the reaction NH3* → NH2* + H* on Ru(0001) precovered with 1.9 chd per nm² (1.59 nm² cell, chd: 1,3-cyclohexadiene) was studied in rev-vdW-DF2 (remark: this method missed its lab check on clean surfaces' barriers; the clean surface's cell may differ in width), where its TS energy shift, covered minus clean surface, gas-referenced equals 0.18 eV.
MoCl$_2$* → MoCl* + Cl* on Mo(110) precovered with 7.1 N/nm² (1.12 nm² of surface per periodic cell) was studied in r2SCAN+rVV10//rev-vdW-DF2 (remark: the same calculation in rev-vdW-DF2 missed its lab check on clean surfaces' barriers; the saddle has no imaginary mode on a rigid slab; the layer rearranges into a higher form than its reference, and a lower one may exist), where its TS energy shift, covered minus clean surface, gas-referenced equals 0.44 eV.